DFT results

DFT-r2SCAN run on oxygen vacancy near the HfO2/Si(001) interface, 6.5 Å into the amorphous HfO2 from interface 1, the upper (001) face of Si against HfO2, total charge +1, reaction: H in the O vacancy → the vacancy + H on a nearby anion (remark: one path at one site in one model; not checked against measurements) finished: activation barrier in the forward direction = 2.45 eV, reverse barrier = 0.06 eV, reaction energy = 2.39 eV
DFT-r2SCAN run on As dangling bond (back-bonded to two Ga and one Al) near the Al2O3/As-terminated GaAs(001) interface, 1.0 Å into the GaAs from interface 2, the lower As-terminated (001) face of GaAs against Al2O3, total charge +1, reaction: among the atoms of As-H, a step that breaks As-H and forms As-H and As-As (remark: one path at one site in one model; a more direct path may be much lower; not checked against measurements) finished: activation barrier in the forward direction = 1.07 eV, reverse barrier = 1.42 eV
HISS run on a Ga dangling bond (backed by three N) near the interface of SiO2 on the polar faces of Al0.25Ga0.75N, 0.6 Å into the Al0.25Ga0.75N from interface 1, the metal face, (0001), of Al0.25Ga0.75N against SiO2, total charge 0, reaction: among the atoms of Ga• + HCl, a step that breaks Ga-Cl, Ga-H, Ga-O and Cl-H and forms Al-Cl and O-H (remark: one path at one site in one model; a more direct path may be much lower; not checked against measurements) finished: activation barrier in the forward direction = 0.07 eV, reverse barrier = 1.06 eV
HISS run on SiO2 on Si(001), Si dangling bond (backed by three Si, a centre of the Pb family) near the interface, 0.9 Å into the Si from interface 1, total charge 0, reaction: Si-Cl + H2O → Si-OH + HCl (remark: one path at one site in one model; more than one step, with one saddle converged; not checked against measurements) finished: activation barrier in the forward direction = 1.63 eV